1. half-Heusler NiSnZr: PBEsol incompressibility 135 GPa
2. B2 AuMg [Pm-3m]: PBEsol density of states within about 0.2 eV of the Fermi energy 0.275 states/eV per atom, average electron speed at the Fermi level 13.05 10⁵ m/s, ħω_p (directional average) 8.826 eV, direction-averaged ρλ 8.746 10⁻¹⁶ Ω m²
3. B1 CZr: LDA density of states within about 0.2 eV of the Fermi energy 0.150 states/eV per atom, average electron speed at the Fermi level 5.638 10⁵ m/s
4. rock-salt BrRb [Fm-3m]: PBE polycrystalline longitudinal elastic wave velocity v_l 2.530 km/s, polycrystalline transverse sound velocity 1.412 km/s, Θ_D (elastic) 133.3 K [experiment: longitudinal speed of sound 2.585 km/s (rock salt, single crystal, 295 K, Hill average of single-crystal constants, ultrasonic pulse), transverse speed of sound 1.382 km/s (NaCl structure, polycrystal, derived from elastic constants and density, VRH average), Debye temperature 131 K]
5. trigonal RhRu2 [P-3m1]: PBEsol density of states within about 0.2 eV of the Fermi energy 1.018 states/eV per atom, average electron speed at the Fermi level 5.468 10⁵ m/s, Voigt–Reuss–Hill shear modulus 203.9 GPa, VRH-averaged elastic modulus E 505.6 GPa, elastic tensor component C11 635.3 GPa, elastic tensor component C12 193.8 GPa
6. cubic C4TaTi3 [Pm-3m]: PBEsol density of states within about 0.4 eV of the Fermi energy 0.236 states/eV per atom, Voigt–Reuss–Hill shear modulus 204.1 GPa, VRH-averaged elastic modulus E 495.5 GPa, highest zone-center phonon frequency of the computed cell 656.4 cm⁻¹, polycrystalline Poisson's ratio ν (Hill average) 0.214, polycrystalline longitudinal elastic wave velocity v_l 8.603 km/s
7. tetragonal AgLaSb2 [P4/nmm], at a pressure of 2 GPa: PET-OMAD-S (machine-learned potential) average volume per atom 24.8 Å3/atom
8. Ti2Ag [I4/mmm]: PBEsol density of states within about 0.2 eV of the Fermi energy 0.757 states/eV per atom, average electron speed at the Fermi level 3.158 10⁵ m/s, ħω_p (directional average) 4.043 eV, ħω_p,ab 3.767 eV, Drude ħω_p (c-axis component) 4.544 eV, direction-averaged ρλ 12.58 10⁻¹⁶ Ω m²